compound & system & functional & remark & oxygen K-edge absorption threshold shift ΔE relative to the same atom in the absence of the defect [eV] & centre-of-gravity shift of the O K-edge absorption spectrum with respect to the same atom in the defect-free cell [eV] \\
\hline
a-InZnO (In:Zn = 1:1) & O atom (neighbours Zn at 1.85 Å (which has 3 O), In at 2.09 Å (5 O), Zn at 2.10 Å (4 O), Zn at 2.22 Å (4 O); 2.76 Å from the defect) at an O vacancy (charge 0; the missing O was bonded to 2 In and 3 Zn; nearest metals Zn at 1.7 Å, In at 2.0 Å, Zn at 2.2 Å, Zn at 2.6 Å and In at 2.6 Å) & LAK with a full core hole on r2SCAN geometries & such values missed their lab check; a learned potential made the glass & 0.00 & -0.12 \\
amorphous mixed oxide of indium, gallium and zinc in the atomic proportions 5:1:3 & O atom (neighbours Ga at 1.81 Å (which has 4 O), Zn at 1.92 Å (4 O), In at 2.11 Å (5 O); 2.8 Å from the defect) at an O vacancy (charge 0; the missing O was bonded to 2 In, 1 Ga and 1 Zn; nearest metals Ga at 1.8 Å, In at 2.1 Å, In at 2.1 Å, Zn at 2.5 Å and Ga at 3.5 Å) & LAK with a full core hole on r2SCAN geometries & such values missed their lab check; a learned potential made the glass & -0.63 & 0.07 \\
amorphous InGaZnO$_4$ & O atom (neighbours Ga at 1.84 Å (which has 4 O), Zn at 1.93 Å (4 O), Zn at 2.05 Å (4 O); 2.95 Å from the defect) at an O vacancy (charge 0; the missing O was bonded to 1 Ga and 3 Zn; nearest metals Zn at 1.7 Å, Zn at 1.8 Å, Ga at 1.8 Å, Zn at 2.6 Å and In at 3.4 Å) & r2SCAN with half a core hole & such values missed their lab check; a learned potential made the glass & -0.25 & 0.00 \\
amorphous mixed oxide of indium, gallium and zinc in the atomic proportions 3:1:1 & O atom (neighbours Ga at 1.82 Å (which has 5 O), Zn at 1.93 Å (4 O), In at 2.11 Å (5 O); 2.78 Å from the defect) at an O vacancy (charge +2; the missing O was bonded to 2 In and 1 Zn; nearest metals In at 2.6 Å, In at 2.6 Å, Zn at 2.9 Å, Ga at 3.1 Å and In at 3.5 Å) & LAK with a full core hole on r2SCAN geometries & such values missed their lab check; a learned potential made the glass; includes a lasting rearrangement of the glass & -0.78 & 0.14 \\
amorphous mixed oxide of indium, gallium and zinc in the atomic proportions 1:3:2 & O atom (neighbours Ga at 1.82 Å (which has 4 O), Zn at 1.94 Å (4 O), Zn at 1.98 Å (4 O); 2.89 Å from the defect) at an O vacancy (charge +2; the missing O was bonded to 3 Ga; nearest metals Ga at 2.3 Å, Ga at 2.6 Å, Ga at 2.8 Å, Ga at 2.8 Å and Zn at 2.9 Å) & r2SCAN with a full core hole & such values missed their lab check; a learned potential made the glass & -0.03 & -0.19 \\
amorphous In-Ga-Zn oxide (In:Ga:Zn = 1:1:2) & O atom (neighbours Zn at 1.92 Å (which has 4 O), In at 2.13 Å (5 O), Ga at 2.16 Å (4 O), In at 2.21 Å (6 O); 2.45 Å from the defect) at an O vacancy (charge 0; the missing O was bonded to 2 Ga and 1 Zn; nearest metals Ga at 1.6 Å, Ga at 1.6 Å, Zn at 2.4 Å, Zn at 3.2 Å and Zn at 3.6 Å) & r2SCAN with a full core hole & such values missed their lab check; a learned potential made the glass & 0.15 & -0.20 \\
a-InGaO (In:Ga = 1:1) & O atom (neighbours Ga at 1.89 Å (which has 4 O), In at 2.05 Å (4 O), In at 2.10 Å (5 O); 2.53 Å from the defect) at an O vacancy (charge +2; the missing O was bonded to 3 In and 1 Ga; nearest metals In at 2.2 Å, Ga at 2.3 Å, In at 2.5 Å, In at 2.6 Å and Ga at 3.8 Å) & r2SCAN with a full core hole & such values missed their lab check; a learned potential made the glass & -0.16 & -0.29 \\
amorphous mixed oxide of indium, gallium and zinc in the atomic proportions 4:1:1 & O atom (neighbours Ga at 1.87 Å (which has 5 O), In at 2.10 Å (6 O), In at 2.10 Å (5 O); 2.39 Å from the defect) at an O vacancy (charge +2; the missing O was bonded to 3 In and 1 Zn; nearest metals In at 2.4 Å, In at 2.4 Å, In at 2.5 Å, Zn at 2.5 Å and Zn at 3.2 Å) & LAK with a full core hole on r2SCAN geometries & such values missed their lab check; a learned potential made the glass & -0.28 & 0.22 \\
amorphous Ga2O3 & O atom (of a hydroxyl; neighbours Ga at 1.90 Å (which has 5 O), Ga at 2.01 Å (6 O); H at 0.969 Å; 0.97 Å from the defect) at interstitial H (charge +1; as a hydroxyl; nearest metals Ga at 2.3 Å, Ga at 2.6 Å, Ga at 2.7 Å, Ga at 2.8 Å and Ga at 2.9 Å) & r2SCAN with half a core hole & such values missed their lab check; a learned potential made the glass; includes a lasting rearrangement of the glass & 2.01 & 1.00 \\
a-InZnO (In:Zn = 1:3) & O atom (of a hydroxyl; neighbours Zn at 2.16 Å (which has 4 O), In at 2.25 Å (5 O), Zn at 2.26 Å (5 O); H at 0.974 Å; 0.97 Å from the defect) at interstitial H (charge +1; as a hydroxyl; nearest metals Zn at 2.2 Å, Zn at 2.3 Å, In at 2.7 Å, In at 2.8 Å and Zn at 2.9 Å) & r2SCAN with a full core hole & such values missed their lab check; a learned potential made the glass & 1.76 & 0.65 \\
amorphous mixed oxide of indium, gallium and zinc in the atomic proportions 10:1:1 & O atom (neighbours In at 2.16 Å (which has 6 O), In at 2.19 Å (5 O), In at 2.21 Å (5 O), In at 2.41 Å (6 O); 1.77 Å from the defect) at an O vacancy (charge +2; the missing O was bonded to 3 In; nearest metals In at 1.7 Å, In at 2.3 Å, In at 2.4 Å, In at 3.1 Å and In at 3.3 Å) & r2SCAN with a full core hole & such values missed their lab check; a learned potential made the glass; includes a lasting rearrangement of the glass & 0.18 & -0.01 \\
amorphous In-Ga-Zn oxide (In:Ga:Zn = 4:2:3) & O atom (neighbours Ga at 1.86 Å (which has 4 O), Ga at 1.90 Å (4 O), In at 2.18 Å (5 O); 2.46 Å from the defect) at an O vacancy (charge 0; the missing O was bonded to 3 In; nearest metals In at 1.6 Å, In at 2.0 Å, In at 2.2 Å, Ga at 3.0 Å and Zn at 3.2 Å) & LAK with a full core hole on r2SCAN geometries & such values missed their lab check; a learned potential made the glass & -0.20 & -0.02 \\
amorphous In-Ga-Zn oxide (In:Ga:Zn = 2:1:1) & O atom (neighbours In at 2.08 Å (which has 5 O), In at 2.13 Å (6 O), In at 2.16 Å (5 O); 2.86 Å from the defect) at an O vacancy (charge 0; the missing O was bonded to 2 In and 2 Zn; nearest metals Zn at 1.6 Å, Zn at 1.9 Å, In at 2.1 Å, In at 2.5 Å and Ga at 3.4 Å) & r2SCAN with a full core hole & such values missed their lab check; a learned potential made the glass & -0.33 & -0.07 \\
amorphous In-Ga-Zn oxide (In:Ga:Zn = 5:1:6) & O atom (neighbours Zn at 1.95 Å (which has 4 O), Zn at 1.98 Å (4 O), Zn at 1.99 Å (3 O), Zn at 2.00 Å (4 O); 2.34 Å from the defect) at an O vacancy (charge 0; the missing O was bonded to 1 In and 3 Zn; nearest metals In at 1.5 Å, Zn at 1.8 Å, Zn at 1.9 Å, Zn at 2.6 Å and Zn at 3.0 Å) & r2SCAN with half a core hole & such values missed their lab check; a learned potential made the glass & -0.15 & -0.41 \\
a-InGaO (In:Ga = 3:1) & O atom (neighbours Ga at 1.88 Å (which has 4 O), Ga at 1.91 Å (4 O), In at 2.19 Å (5 O), In at 2.55 Å (6 O); 2.25 Å from the defect) at an O vacancy (charge +2; the missing O was bonded to 4 In and 1 Ga; nearest metals Ga at 2.2 Å, In at 2.2 Å, In at 2.4 Å, In at 2.5 Å and In at 2.6 Å) & r2SCAN with half a core hole & such values missed their lab check; a learned potential made the glass; includes a lasting rearrangement of the glass & 0.20 & -0.23 \\
amorphous mixed oxide of indium, gallium and zinc in the atomic proportions 2:2:1 & O atom (of a hydroxyl; neighbours Ga at 1.86 Å (which has 4 O), Ga at 1.92 Å (6 O); H at 0.996 Å; 1.0 Å from the defect) at interstitial H (charge +1; as a hydroxyl; nearest metals Ga at 2.3 Å, Ga at 2.4 Å, Ga at 2.6 Å, Zn at 2.7 Å and In at 2.7 Å) & r2SCAN with half a core hole & such values missed their lab check; a learned potential made the glass & 2.52 & 1.75 \\
amorphous mixed oxide of indium, gallium and zinc in the atomic proportions 1:1:4 & O atom (of a hydroxyl; neighbours Ga at 1.88 Å (which has 4 O), Zn at 2.05 Å (5 O), Zn at 2.24 Å (5 O); H at 1.010 Å; 1.01 Å from the defect) at interstitial H (charge +1; as a hydroxyl; nearest metals Zn at 2.3 Å, Ga at 2.4 Å, Ga at 2.7 Å, Zn at 2.8 Å and Zn at 3.2 Å) & r2SCAN with a full core hole & such values missed their lab check; a learned potential made the glass; includes a lasting rearrangement of the glass & 1.78 & 1.07 \\
amorphous In2O3 & O atom (of a hydroxyl; neighbours In at 2.20 Å (which has 5 O), In at 2.21 Å (5 O), In at 2.62 Å (6 O); H at 0.995 Å; 1.0 Å from the defect) at interstitial H (charge +1; as a hydroxyl; nearest metals In at 2.6 Å, In at 2.7 Å, In at 2.8 Å, In at 2.9 Å and In at 3.1 Å) & r2SCAN with a full core hole & such values missed their lab check; a learned potential made the glass & 2.15 & 1.10 \\
amorphous mixed oxide of indium, gallium and zinc in the atomic proportions 1:3:6 & O atom (neighbours Zn at 1.88 Å (which has 4 O), Zn at 1.94 Å (3 O), In at 2.11 Å (5 O), Zn at 2.41 Å (5 O); 3.21 Å from the defect) at an O vacancy (charge 0; the missing O was bonded to 1 Ga and 3 Zn; nearest metals Zn at 1.5 Å, Zn at 1.6 Å, Zn at 1.9 Å, Ga at 2.6 Å and Zn at 3.1 Å) & r2SCAN with a full core hole & such values missed their lab check; a learned potential made the glass; includes a lasting rearrangement of the glass & -0.67 & -0.04 \\
amorphous mixed oxide of indium, gallium and zinc in the atomic proportions 1:2:1 & O atom (neighbours In at 2.05 Å (which has 5 O), In at 2.11 Å (5 O), In at 2.14 Å (4 O); 3.02 Å from the defect) at an O vacancy (charge 0; the missing O was bonded to 1 In and 2 Ga; nearest metals In at 1.6 Å, Ga at 1.7 Å, Ga at 2.9 Å, In at 3.1 Å and Zn at 3.4 Å) & LAK with a full core hole on r2SCAN geometries & such values missed their lab check; a learned potential made the glass; includes a lasting rearrangement of the glass & -0.48 & 0.17 \\